crystal, case, theory, remark, quadrupole coupling C_Q of ⁷¹Ga [MHz], field-gradient asymmetry η
non-crystalline InGaZnO4 formed by cooling at 3 kelvin per picosecond, "Ga atom (bonded to 4 O; 3.12 Å from the defect) at an O vacancy holding one H (charge +1; as H on metal; the missing O was bonded to 2 In and 1 Zn; nearest metals Zn at 2.1 Å, In at 2.1 Å, In at 2.1 Å, Ga at 3.0 Å and Zn at 3.5 Å)", r2SCAN, such values missed their lab check; a learned potential made the glass, -20.7, 0.26